DFT results

* Si (Fd-3m), ordered alloy with B on 1 of 16 Si sites, neutral Si15B cell of symmetry F-43m: RPBE average lattice parameter a referred to the host unit cell 5.394 angstrom